{"compound": "HgSnS2", "space_group": "P-6m2", "method": "rev-vdW-DF2", "formation energy per atom [eV per atom]": -0.15}